{"compound": "LuNiOsH6", "space_group": "F-43m", "method": "a learned potential, on a structure that the potential relaxed and DFT didn't", "equilibrium volume V_0 from ML force field relaxation only (no DFT relaxation) [A^3/atom]": 8.21, "energy of formation ΔE_f from a machine-learned interatomic potential at the geometry optimized with that potential rather than DFT [eV/atom]": -0.227, "MLP-predicted formation energy with respect to competing phases for a structure relaxed by the MLP only, without DFT [meV atom⁻¹]": 86}